First-principles data

At the HSE06 on r2SCAN geometries level, an O vacancy with one H 2.9 Å away (charge 0; as H on metal; the missing O was bonded to 3 In and 1 Ga; the metals nearest to the vacant site are In at 1.8 Å, In at 2.2 Å, Ga at 2.2 Å, In at 3.4 Å and In at 3.6 Å) in amorphous InGaZnO4 (remark: not checked against measurements; a learned potential made the glass; it may ionize in a larger cell; this form is never the stable one in HSE06) shows an rms width of the whole ESR spectrum from In, Ga and H hyperfine coupling of 254.9 mT, a second-moment width √M2 of the full In, Ga and H ESR hyperfine envelope omitting the nucleus with the largest share of M2 of 155.0 mT and a spin participation ratio (as a fraction of a cell of about 170 atoms) of 0.058.

At the r2SCAN meta-GGA level, an O atom (bonded to 1 In, 1 Ga and 1 Zn at 1.87 to 2.12 Å) in amorphous oxide with a metal composition of In:Ga:Zn = 2:1:2 (defect-free, quenched sample 5) (remark: such values missed their lab check; a learned potential made the glass) shows a ¹⁷O quadrupolar coupling constant C_Q of 5.52 MHz and an electric-field-gradient (EFG) asymmetry η of 0.82.